- Cd3Hg2Se5 [Cm], Te substituting for Se (site 3 of 5), 1 in 15: PBEsol energy of substitution 0.37 eV
- MgCd2Zn3O6 [Pm], Cu substituting for Cd (site 1 of 2), 1 in 4: r²SCAN energy of substitution 1.30 eV
- Mg3IrCu2 [P-3m1], Fe substituting for Cu (site 3 of 3), 1 in 12: r²SCAN energy of substitution 0.89 eV
- YLuO3 [Cm], N substituting for O (site 7 of 9), 1 in 18: PBEsol energy of substitution 5.69 eV